crystal; space group; system; theory; remark; result
orthorhombic HfTiNi6; Cmmm; -; HSE; -; lowest q = 0 optical phonon frequency ν_opt (minus sign if imaginary) 104.9 cm^-1
orthorhombic InHBr; Immm; -; GGA-PBEsol; -; "lowest q = 0 optical phonon frequency ν_opt (minus sign if imaginary) -66.04 cm^-1; ε∞ (isotropic average) 5.454; polarization-averaged long-wavelength refractive index 2.336"
BaTiPb2O6; P4mm; -; SevenNet-l3i5 (machine-learned potential); -; lowest q = 0 optical phonon frequency ν_opt (minus sign if imaginary) -84.84 cm^-1
tetragonal TaIrAl; I4mm; -; PET-OMat-S (machine-learned potential); -; lowest q = 0 optical phonon frequency ν_opt (minus sign if imaginary) 128.9 cm^-1
rhombohedral Ge3Si11; R3m; -; r²SCAN; -; lowest q = 0 optical phonon frequency ν_opt (minus sign if imaginary) 55.96 cm^-1
hexagonal Ti4Al3; P6/mmm; applied [1-100]–[0001] shear of +1.5%; EAM (force field); doubtful: it relaxed to a cell whose proportions differ from the given one's by over 8%; lowest q = 0 optical phonon frequency ν_opt (minus sign if imaginary) 140.9 cm^-1
rhombohedral magnesium selenide (MgSe); R3m; -; r²SCAN; -; "lowest q = 0 optical phonon frequency ν_opt (minus sign if imaginary) 53.09 cm^-1; κl,avg (300 K) 21.85 W/mK; κL perpendicular to c at room temperature 22.14 W/mK; lattice thermal conductivity κL along c at room temperature 21.27 W/mK; directionally averaged lattice thermal conductivity at room temperature without isotope scattering 24.15 W/mK"
K3RbBr4; Cmmm; -; GGA-PBEsol; -; "lowest q = 0 optical phonon frequency ν_opt (minus sign if imaginary) 37.44 cm^-1; ε∞ (isotropic average) 2.611; polarization-averaged long-wavelength refractive index 1.616"
trigonal Ge2Si3C3; P3m1; -; HSE; -; lowest q = 0 optical phonon frequency ν_opt (minus sign if imaginary) 62.78 cm^-1
rhombohedral Be3MgSeTe3; R3m; -; GGA-PBEsol; -; "lowest q = 0 optical phonon frequency ν_opt (minus sign if imaginary) 34.81 cm^-1; ε∞ (isotropic average) 6.959; polarization-averaged long-wavelength refractive index 2.638; birefringence (ne − no) 0.018"
triclinic Ba2Te2SeS; P1; +2.4% (001) biaxial strain; PET-OMat-S (machine-learned potential); -; lowest q = 0 optical phonon frequency ν_opt (minus sign if imaginary) 24.24 cm^-1
ZnCdGe2P3As; P1; -; MACE-MPA-0 (machine-learned potential); -; lowest q = 0 optical phonon frequency ν_opt (minus sign if imaginary) 63.25 cm^-1
tetragonal LiMn2GaO4; I-42m; -; r²SCAN; not the ground state; lowest q = 0 optical phonon frequency ν_opt (minus sign if imaginary) 150.8 cm^-1
AlSn3Cu2; Fmm2; -; HSE; -; lowest q = 0 optical phonon frequency ν_opt (minus sign if imaginary) 67.94 cm^-1
AgIn2AsSe2; I-4m2; -; optB88-vdW; -; lowest q = 0 optical phonon frequency ν_opt (minus sign if imaginary) 19.02 cm^-1
tetragonal BaAg2Si2; I4/mmm; -; PET-OMat-S (machine-learned potential); -; lowest q = 0 optical phonon frequency ν_opt (minus sign if imaginary) 70.40 cm^-1